1. non-crystalline In-Zn oxide of metal composition In:Zn = 1:5, Zn atom (neighbours O at 1.96, 1.98, 2.01 and 2.12 Å; H at 1.76 Å; nearest metal Zn at 2.68 Å; 1.76 Å from the defect) at interstitial H (charge 0; as H on metal; nearest metals Zn at 1.7 Å, Zn at 1.8 Å, Zn at 2.9 Å, Zn at 3.2 Å and Zn at 3.2 Å): LAK on r²SCAN geometries (remark: a learned potential made the glass; the isotropic part lacks core polarization; this form is never the stable one in HSE06) a_iso(⁶⁷Zn) -37.4 MHz, smallest-magnitude principal value of the ⁶⁷Zn hyperfine tensor -26.8 MHz, ⁶⁷Zn hyperfine coupling A_yy (intermediate-magnitude principal value) -32.1 MHz, ⁶⁷Zn hyperfine coupling A_zz (largest-magnitude principal value) -53.5 MHz
2. a shorted capacitor of tetragonal (P4mm) KNbO3 (001) between V(001) electrodes, 17 cation planes thick, ending in NbO2, bcc V strained to fit the film, abrupt single-domain model: PBEsol with a finer k-mesh on r²SCAN+rVV10 geometries (remark: the same calculation in r2SCAN+rVV10 missed its lab check; the electrode is strained by up to 5.8%; sensitive to spin; carriers spilled into the film in r2SCAN+rVV10, so barriers and fields reflect a pinned band edge, not the interface; includes any change in the interface's bonding) electron barrier with polarization pointing away from the electrode minus that with it pointing toward the electrode 0.58 eV
3. B2 NiAl [Pm-3m]: TASK (remark: not checked against measurements) total Fermi surface area, summed over both spins 41.7 Å⁻², average carrier speed at the Fermi level 8.38 ×10⁵ m/s, density of states at the Fermi level 0.370 states/(eV atom)
4. pair of neutral Ar and Ag atoms in vacuum, pair energy minus the sum of the isolated-atom energies, lowest state found: scalar-relativistic r²SCAN (remark: not checked against measurements) interatomic potential at 0.6 Å 887.8 eV, interatomic potential at 0.7 Å 530.6 eV, interatomic potential at 0.8 Å 314.3 eV, interatomic potential at 0.9 Å 191.9 eV, interatomic potential at 1 Å 121.7 eV, interatomic potential at 1.1 Å 79.64 eV
5. the reaction cyclo[C(CH(CH)(CH2))CCHC(CH3)(O)CCH]* → CH3C(O)CCHC(CCH)CH(CH)CH2* on Ru(10-15): harmonic transition-state theory on rev-vdW-DF2 (remark: this method missed its lab check on barriers) log10 of the rate constant of the forward reaction in s⁻¹ at 200 °C 3.2, log10 of the rate constant of the forward reaction in s⁻¹ at 300 °C 5.1, log10 of the rate constant of the forward reaction in s⁻¹ at 400 °C 6.4, lg(k_rev/s⁻¹) at 300 °C -0.8
6. non-crystalline In-Zn oxide of metal composition In:Zn = 1:3, Zn atom (with a share of the trapped electrons; neighbours O at 1.93 and 2.04 Å; nearest metal Zn at 2.48 Å; 2.03 Å from the defect) at an O vacancy holding one H (charge -1; as H on metal; the missing O was bonded to 1 In and 3 Zn; nearest metals Zn at 1.9 Å, Zn at 2.0 Å, Zn at 2.1 Å, In at 2.1 Å and Zn at 3.0 Å): DFT (r2SCAN) (remark: a learned potential made the glass; it may ionize in a larger cell; metals trap two of the electrons, and in HSE06 such forms are almost never as stable as charge +1) gain ΔN_s in sphere-integrated s-state occupation, referenced to the same atom in the defect-free system 0.10
7. orthorhombic antipolar Hf0.5Zr0.5O2 (space group No. 61, Pbca) containing dysprosium on 6.25% of its cation sites and charge-balancing oxygen vacancies on 1.56% of its O sites, 0 GPa, Hf15Zr15Dy2O63 quasirandom supercell, single configuration: DFT (LDA) (remark: not checked against measurements) energy difference from the polar Pca2_1 phase, E − E(Pca2_1) -11.9 meV per formula unit
8. gas-phase dissociative ionization e⁻ + InMe2(O2CH) → InMe2⁺ + O2CH + 2 e⁻: CCSD(T)//ωB97X-D3(BJ) (remark: not checked against measurements) 0 K thermochemical limit for the reaction 10.71 eV
9. titanium cluster containing 2 atoms, supported on cobalt(0001), best structure from the search, no reaction with the substrate: r²SCAN+rVV10 (remark: this method missed its lab check) cluster binding energy per atom vs. separated adatoms on the surface (positive = bound) -0.15 eV, dissociation energy for loss of one atom as an isolated adatom -0.29 eV, E_form per atom (vs. bulk metal) 0.04 eV, per-atom atomization energy of the supported cluster, to free atoms and the bare surface 4.84 eV
10. e + CaO → Ca+ + O- + e (ion-pair production, gas phase): PBE0-D3(BJ)//ωB97X-D3(BJ) (remark: not checked against measurements) 0 K thermochemical limit for the reaction 8.72 eV
11. amorphous SiO2 with a methylated surface, used as a model of SiOCH, having 2.8 Si-CH3 and 1.4 OH per square nanometer, reaction [C4H11O3Si]* + Ru(tmm)(CO)3 → [C4H11O3Si]Ru(tmm)(CO)2* + CO (Ru(tmm)(CO)3 = tricarbonyl(trimethylenemethane)ruthenium) at a full inhibitor layer of butyltrihydroxysilane (bound by Si(nBu)(OH)3 → SiC4H11O3* + H*; 2.8 per nm²), less one molecule per cell,, 1.45 nm² supercell: r²SCAN+rVV10 (remark: not checked against measurements; one patch of a glass that a learned potential made; the slab may have a lower form) energy change of reaction from isolated reactants to adsorbed products 0.77 eV, reaction energy from the separated reactants to the separated products 0.89 eV
12. NF3 adsorbed on the clean AlN(10-10) surface, molecularly adsorbed at 1.08 per nm²: ωB97M-V//r²SCAN+rVV10 (remark: not checked against measurements; at best metastable, as a reacted form is lower in r2SCAN+rVV10) adsorption energy E_ads (negative = exothermic) -0.53 eV
13. sinoite (Si2N2O), P on the Si site (P_Si), charge -2, spin 1/2, about C1 symmetry, nucleus: Si with 1 O at 1.62 Å and 3 N at 1.71 to 1.72 Å, 2.73 Å from the atom with the most spin: hybrid DFT (HSE06) (remark: this charge is never the stable one; the isotropic part lacks core polarization) ²⁹Si isotropic hyperfine coupling constant -23.5 MHz, ²⁹Si anisotropic hyperfine parameter b (with A∥ = a + 2b) -1.74 MHz
14. gaseous WO2H⁻, singlet, anion of: hydridodioxotungsten: ωB97X-D3(BJ) (remark: a ground state's spin is unsure) centre-to-ligand W–O distance 1.740 angstrom, W–H interatomic distance 1.800 angstrom, angle H-W-O 120 °, oxygen–tungsten–oxygen angle 120 °
15. the (11-23)[1-100] symmetric tilt grain boundary in hcp Hf: RPBE (remark: not checked against measurements; the boundary is a wide layer) ideal work of separation 2.85 J m⁻²
16. one Ti atom on free-standing monolayer 1H-MoSe2 with one Se vacancy in the upper face, where it lands from below: r²SCAN+rVV10 (remark: this method missed its lab check) z − z_mid, with z_mid the mid-plane of the sheet -3.14 angstrom